First-principles data

Calculations on the gas-phase reaction MoOF3 + NH3 → MoOF2(NH2) + HF with ωB97M(2)//PBE0-D3(BJ) (remark: not checked against measurements; the saddle lies below the separated products; the barrier from the reactants' complex may be much higher) yield an activation enthalpy at 298 K (one step, from separated reactants) of 17.4 kJ/mol.

Calculations on the gas-phase reaction ZrEt(OMe)3 → ZrH(OMe)3 + C2H4 with r²SCAN-D4//PBE0-D3(BJ) (remark: not checked against measurements) yield an activation enthalpy at 298 K (one step) of 127.1 kJ/mol.

With PBE0-D3(BJ), we obtain for the gas-phase reaction NiCp2 + H2O → NiCp(OH) + CpH (remark: not checked against measurements; the saddle lies below the separated products; the barrier from the reactants' complex may be much higher) an activation enthalpy at 298 K (one step, from separated reactants) of 93.9 kJ/mol and an activation entropy at 298 K and 1 bar (one step, from separated reactants) of -126 J/(mol K).

Calculations on the gas-phase reaction Ba(NEtMe)2 → BaH(NEtMe) + MeN=CHMe with ωB97M-V//PBE0-D3(BJ) (remark: not checked against measurements; the saddle lies below the separated products) yield an activation enthalpy at 298 K (one step) of 84.8 kJ/mol, a Gibbs energy of activation at 298 K and 1 bar (one step) of 84 kJ/mol, a Gibbs energy of activation at 500 K and 1 bar (one step) of 83 kJ/mol and a Gibbs energy of activation at 700 K and 1 bar (one step) of 82 kJ/mol.

With PW6B95-D3(BJ)//ωB97X-D3(BJ), we obtain for the silylation channel of the gas-phase TiF₄ + SiHCl₃ reaction leading to Ti(SiCl₃)F₃ + HF (remark: not checked against measurements) an activation enthalpy at 298 K (from separated reactants, singlet path) of 212.5 kJ/mol.

Calculations on the gas-phase reaction BMe2(OMe) → BHMe2 + HCHO with r²SCAN-D4//PBE0-D3(BJ) (remark: not checked against measurements) yield an activation enthalpy at 298 K (one step) of 241.7 kJ/mol.

Calculations on the gas-phase reaction Ru(chd)(CO)2 + Si(CH3)(OSiH3)3 → Ru(Si(OSiH3)3)(CH3)(chd)(CO)2 (second reactant: a molecular model of a methyl; surface modeled: a low-k organosilicate; chd: 1,3-cyclohexadiene) with PW6B95-D3(BJ)//ωB97X-D3(BJ) (remark: not checked against measurements) yield an activation enthalpy at 298 K (from separated reactants, singlet path) of 34.1 kJ/mol.

With r²SCAN-D4//PBE0-D3(BJ), we obtain for the gas-phase reaction SiI3OCH(CH2N(CH3)2)(CH3) → CH3N(CH3)CH2CHCH2 + SiI3OH (remark: the same calculation in ωB97M-V missed its lab check on main-group barriers) an activation enthalpy at 298 K (one step) of 194.8 kJ/mol.

Calculations on the gas-phase reaction Si(OCH3)3(CH2CH2CH3) + SiH(OSiH3)3 → SiH(OCH3)2(CH2CH2CH3) + Si(OCH3)(OSiH3)3 (second reactant: a molecular model of a hydride; surface modeled: silica) with ωB97M-V//ωB97X-D3(BJ) (remark: not checked against measurements) yield an activation enthalpy at 298 K (from separated reactants, singlet path) of 74.3 kJ/mol.

Calculations on the gas-phase oxygen transfer RhCp + N2O → RhOCp + N2 with r²SCAN-D4//ωB97X-D3(BJ) (remark: the same calculation in ωB97M-V missed its lab check on activation energies) yield an activation enthalpy at 298 K (from separated reactants, triplet path) of -71.4 kJ/mol.

With CCSD(T)//ωB97X-D3(BJ), we obtain for the protonolysis reaction TaF₅ + CH₃CH(CH₃)OH → Ta(CH₃CH(CH₃)O)F₄ + HF in the gas phase (remark: the same calculation in ωB97M-V missed its lab check on activation energies; the saddle lies below the separated products; its basis overbinds saddles with such heavy atoms, so the barrier is probably too low) an activation enthalpy at 298 K (from separated reactants, singlet path) of -23.3 kJ/mol.

Calculations on the gas-phase reaction Al(iPr-amd)Cl2 → AlHCl2 + CH3CH(CH3)NC(CH3)NC(CH3)CH3 (iPr-amd: N,N'-diisopropylacetamidinate) with rev-vdW-DF2//PBE0-D3(BJ) (remark: the same calculation in ωB97M-V missed its lab check on main-group barriers; the saddle lies below the separated products; a bond opens before this saddle, over an unknown barrier) yield an activation enthalpy at 298 K (one step) of 161.1 kJ/mol.

Calculations on the gas-phase reaction Ta(CH3)3Cl2 → Ta(CH2)(CH3)Cl2 + CH4 with rev-vdW-DF2//PBE0-D3(BJ) (remark: the same calculation in ωB97M-V missed its lab check on main-group barriers) yield an activation enthalpy at 298 K (one step) of 142.6 kJ/mol.

With r²SCAN-D4//ωB97X-D3(BJ), we obtain for the gas-phase proton-transfer reaction AlF₃ + HI → AlF₂I + HF (remark: the same calculation in ωB97M-V missed its lab check on activation energies; the saddle lies below the separated products) an activation enthalpy at 298 K (from separated reactants, singlet path) of -24.3 kJ/mol.

With PBE0-D3(BJ), we obtain for the gas-phase reaction Ru(allyl)2(cod) + H2 → Ru(allyl)H(cod) + propene (cod: 1,5-cyclooctadiene) (remark: not checked against measurements; oxidative addition wasn't searched) an activation enthalpy at 298 K (one step, from separated reactants) of 104.3 kJ/mol and an activation entropy at 298 K and 1 bar (one step, from separated reactants) of -93 J/(mol K).

Calculations on the gas-phase ligand exchange WF6 + Si2H6 → WHF5 + SiH3SiH2F with PBE0-D3(BJ)//ωB97X-D3(BJ) (remark: not checked against measurements) yield an activation enthalpy at 298 K (from separated reactants, singlet path) of 109.1 kJ/mol.